Simulation summary

Within LAK, NiPt3Si4 (Cmc2_1, orthorhombic) is found to have a near-Fermi-level density of states (DOS, window half-width ≈ 0.4 eV) of 0.237 states/eV per atom.